## non-crystalline Ge₁₈P₇Te₇₅ (at.%)
r²SCAN+rVV10 results
remark: a learned potential made the glass; this method failed its lab check; its conductivities tend to be low
Allen-Feldman thermal conductivity at 300 K: 0.127 W/(m K)
thermal diffusivity at 300 K: 0.109 mm²/s

## non-crystalline Si₅₃C₄₇ (mass density 2.259 g cm⁻³)
r²SCAN+rVV10 results
remark: a learned potential made the glass; this method failed its lab check; its conductivities tend to be low
Allen-Feldman thermal conductivity at 300 K: 0.946 W/(m K)
thermal diffusivity at 300 K: 0.538 mm²/s

## non-crystalline Sb₄₀P₉Se₅₁ (at.%)
r²SCAN+rVV10 results
remark: a learned potential made the glass; this method failed its lab check; its conductivities tend to be low
Allen-Feldman thermal conductivity at 300 K: 0.175 W/(m K)
thermal diffusivity at 300 K: 0.132 mm²/s

## non-crystalline SiO₂–TiO₂ (80 mol% SiO₂, 20 mol% TiO₂)
r²SCAN+rVV10 results
remark: a learned potential made the glass; the cells have voids; this method failed its lab check; its conductivities tend to be low
Allen-Feldman thermal conductivity at 300 K: 0.915 W/(m K)
thermal diffusivity at 300 K: 0.525 mm²/s

## non-crystalline B₂O₃–Na₂O–P₂O₅ (68 mol% B₂O₃, 17 mol% Na₂O, 15 mol% P₂O₅)
r²SCAN+rVV10 results
remark: a learned potential made the glass; this method failed its lab check; its conductivities tend to be low
Allen-Feldman thermal conductivity at 300 K: 0.677 W/(m K)
thermal diffusivity at 300 K: 0.357 mm²/s

## non-crystalline Si₄₄C₂₆O₆H₂₄ (at.%, mass density 2.116 g cm⁻³)
r²SCAN+rVV10 results
remark: a learned potential made the glass; this method failed its lab check; its conductivities tend to be low
Allen-Feldman thermal conductivity at 300 K: 0.625 W/(m K)
thermal diffusivity at 300 K: 0.357 mm²/s

## non-crystalline ZrO₂–Ta₂O₅–Al₂O₃–HfO₂ (43.5 mol% ZrO₂, 18.4 mol% Ta₂O₅, 17.7 mol% Al₂O₃, 20.4 mol% HfO₂)
r²SCAN+rVV10 results
remark: a learned potential made the glass; this method failed its lab check; its conductivities tend to be low
Allen-Feldman thermal conductivity at 300 K: 0.874 W/(m K)
thermal diffusivity at 300 K: 0.356 mm²/s

## non-crystalline As₁₇Sb₁₃Se₇₀ (at.%)
r²SCAN+rVV10 results
remark: a learned potential made the glass; this method failed its lab check; its conductivities tend to be low
Allen-Feldman thermal conductivity at 300 K: 0.148 W/(m K)
thermal diffusivity at 300 K: 0.110 mm²/s